Cs₄RaNp₃O₁₂ (Amm2)
functional: r2SCAN+rVV10
theoretical minimum direct energy gap: 0.71 eV

Zr₂TiGeO₈ (I4̄2m)
functional: HSE06
theoretical minimum direct energy gap: 3.97 eV

Li₂CuBN₂ (P3̄m1)
functional: r2SCAN
theoretical minimum direct energy gap: 1.34 eV

CaMg₂TeO₆ (P1̄)
functional: HSE06
theoretical minimum direct energy gap: 4.79 eV